Simulation summary

When VNi (P2/m, No. 10) (lattice parameters set to VRh values) is calculated with r2SCAN, the density of states N(E) averaged over approximately E_F ± 0.4 eV is 1.324 states/eV per atom and the largest normal-mode wavenumber at the simulation cell's Brillouin-zone center is 231.0 cm-1. When NaInS2 (R3m, No. 160) is calculated with PBEsol, the hole effective mass m_h* harmonically averaged over directions is 0.728 m_e, the Hill shear modulus is 22.97 GPa, the Young's modulus (Voigt–Reuss–Hill average) is 59.88 GPa, the stiffness matrix element C11 is 102.4 GPa and the stiffness matrix element C12 is 38.43 GPa. When V2CGe MAX phase is calculated with WC, the atomic volume is 12 Å³ per atom. We ran PBEsol on Ni2Sn (Fd-3m, No. 227) and found that its atomic volume is 14 Å³ per atom. When AgZn2AlS4 (I-42m, No. 121) is calculated with PBEsol (remark: without LO-TO splitting), the maximum zone-center phonon frequency (no LO-TO splitting) is 441 cm-1. When InMnGaF6 (P312, No. 149) (+3% (0001) biaxial strain) is calculated with HSE06, the atomic volume is 18 Å³ per atom. We ran r²SCAN+SOC on Ta2NbCN2 (Pm, No. 6) and found that its density of states N(E) averaged over approximately E_F ± 0.2 eV is 0.215 states/eV per atom. When Li3AsSe3S (Cm, No. 8) is calculated with evGW@r²SCAN, the calculated minimum vertical band gap is 3.720 eV. We ran mTASK on MnCuZn6 (P4/mmm, No. 123) (-1% (001) biaxial strain) and found that its magnetic moment per atom is 0.5 μ_B/atom. When In2SnPb (I-4m2, No. 119) is calculated with SOGGA, the atomic volume is 27 Å³ per atom. We ran SevenNet-0 (machine-learned potential) on Sr2Sc2O5 (C2/m, No. 12) and found that its lowest zone-centre optic mode frequency (negative when imaginary) is 97.60 cm-1. We ran r2SCAN on Zr4C2TeSe (P-6m2) and found that its density of states N(E) averaged over approximately E_F ± 0.2 eV is 0.211 states/eV per atom. When wurtzite AlAs is calculated with r2SCAN, the energy relative to zinc blende is 6.61 meV per atom. When ordered RuAl0.75In2.25 (P1, No. 1) (-1.2% (001) biaxial strain) is calculated with r2SCAN, the strain energy per atom is 3.317 meV per atom and the average of the two in-plane principal stresses (tension taken as positive) is -2.142 GPa. When La2Ni2SiP (P-6m2) is calculated with PBEsol (remark: doubtful: two programs disagree under PBEsol), the ρλ along the c-axis is 180.8 10⁻¹⁶ Ω m². When Ba2LaTaO6 (R-3, No. 148) (-2% (0001) biaxial strain) is calculated with r²SCAN+D3(BJ)-ATM, the strain energy per atom is 9.020 meV per atom and the average of the two in-plane principal stresses (tension taken as positive) is -4.380 GPa.